Within r2SCAN+rVV10, MgAuScSiS4 in P21/c is found to have a density of 4.35 g/cm3, a signed distance to the hull of all other phases (positive above) of 78 meV atom⁻¹ and a crystal binding energy relative to isolated atoms of 4.64 eV per atom.